Simulation summary

We ran PET-MAD-S 1.6+D3(BJ) (machine-learned potential) on Al2SeS (space group P-6m2) and found that its lowest optical-branch frequency at the BZ center (negative for an imaginary mode) is 31.22 cm-1.

We ran EAM (force field) on TiPd5 (space group F-43m) and found that its lowest optical-branch frequency at the BZ center (negative for an imaginary mode) is -48.13 cm-1.

When cubic Ag2O (space group Pn-3m, cubic) is calculated with PBE, the lowest optical-branch frequency at the BZ center (negative for an imaginary mode) is 44.65 cm-1.

We ran Stillinger-Weber (force field) on Hg5S4Te (space group I-4m2, tetragonal) and found that its lowest optical-branch frequency at the BZ center (negative for an imaginary mode) is 36.94 cm-1.

When Al2PAs (space group R-3m, rhombohedral) is calculated with SevenNet-l3i5 (machine-learned potential), the lowest optical-branch frequency at the BZ center (negative for an imaginary mode) is 118.4 cm-1.

We ran PBE on AgNO3 (space group R-3c, rhombohedral) and found that its lowest optical-branch frequency at the BZ center (negative for an imaginary mode) is 34.47 cm-1, its average high-frequency dielectric constant is 3.620 and its orientationally averaged refractive index in the long-wavelength limit is 1.903. Experimentally, AgNO3 (Pbca) has a refractive index of 1.744 (293 K).

We ran PET-OMat-S (machine-learned potential) on Zr2TiN3 (space group P2/m, monoclinic) and found that its lowest optical-branch frequency at the BZ center (negative for an imaginary mode) is 127.4 cm-1.

When In2AsSb (space group P3m1, trigonal) is calculated with PBE, the lowest optical-branch frequency at the BZ center (negative for an imaginary mode) is 34.72 cm-1.

When Al3P2As (space group P3m1, trigonal) is calculated with PBE, the lowest optical-branch frequency at the BZ center (negative for an imaginary mode) is 78.60 cm-1 and the average high-frequency dielectric constant is 8.572.

When Nb6WC2N5 (space group P3m1, trigonal) is calculated with MACE-MPA-0 (machine-learned potential), the lowest optical-branch frequency at the BZ center (negative for an imaginary mode) is 48.28 cm-1.

We ran MACE-MPA-0 (machine-learned potential) on SrPbNb2O6 (space group P4/mmm, tetragonal) and found that its lowest optical-branch frequency at the BZ center (negative for an imaginary mode) is 24.31 cm-1.

When rock-salt PbS (uniaxial strain ε = +1.5% along [001]) is calculated with PET-OMat-S (machine-learned potential), the lowest optical-branch frequency at the BZ center (negative for an imaginary mode) is -36.53 cm-1.

We ran PET-OMAD-S (machine-learned potential) on a freestanding sheet of InI (uniaxial strain εyy = -0.5%, y in-plane and ⊥ shortest lattice vector) and found that its lowest optical-branch frequency at the BZ center (negative for an imaginary mode) is 24.47 cm-1.

When ThOs2B2 (space group Fddd, orthorhombic) (+0.5% (010) biaxial strain) is calculated with r2SCAN, the lowest optical-branch frequency at the BZ center (negative for an imaginary mode) is 60.17 cm-1.

When InAlAsSb (space group P3m1, trigonal) (+0.75% (10-10) biaxial strain) is calculated with SevenNet-0 (machine-learned potential), the lowest optical-branch frequency at the BZ center (negative for an imaginary mode) is 55.66 cm-1.

We ran PET-OMat-S (machine-learned potential) on KLaCr2O6 (space group P4/mmm) (at 8 GPa) and found that its lowest optical-branch frequency at the BZ center (negative for an imaginary mode) is 120.3 cm-1.

We ran PBEsol on LiAlSn2O6 (space group R3, rhombohedral) and found that its lowest optical-branch frequency at the BZ center (negative for an imaginary mode) is 151.1 cm-1.

We ran PBE on ScInGaN3 (space group P3m1, trigonal) (uniaxial strain ε = +2.25% along [1-100]) and found that its lowest optical-branch frequency at the BZ center (negative for an imaginary mode) is 87.22 cm-1.

When ScB5As6 (space group Amm2, orthorhombic) is calculated with GFN1-xTB (tight binding), the lowest optical-branch frequency at the BZ center (negative for an imaginary mode) is -429.6 cm-1.

When Si2GeSn (space group P-4m2, tetragonal) (+1.2% (001) biaxial strain) is calculated with GFN1-xTB (tight binding), the lowest optical-branch frequency at the BZ center (negative for an imaginary mode) is 44.14 cm-1.

When wurtzite MgSe is calculated with r2SCAN, the lowest optical-branch frequency at the BZ center (negative for an imaginary mode) is 60.25 cm-1, the average high-frequency dielectric constant is 4.235, the orientationally averaged refractive index in the long-wavelength limit is 2.058 and the Δn (ne − no) is 0.024. In the lab, MgSe (phase not stated) shows a refractive index of 2.44 (at 589 nm). In the lab, MgSe (rock-salt, Fm-3m) shows an electronic permittivity of 5.95.

When hcp Ag (space group P63/mmc) (+1.5% biaxial strain in the (0001) plane) is calculated with r2SCAN, the lowest optical-branch frequency at the BZ center (negative for an imaginary mode) is 70.40 cm-1.

When rock-salt HfN (space group Fm-3m) (-3% uniaxial strain along [001], other dimensions held) is calculated with RPBE, the lowest optical-branch frequency at the BZ center (negative for an imaginary mode) is 461.8 cm-1.

We ran GFN1-xTB (tight binding) on Ga3AlAs4 (space group Pmm2, orthorhombic) (+2% (100) biaxial strain) and found that its lowest optical-branch frequency at the BZ center (negative for an imaginary mode) is 57.77 cm-1.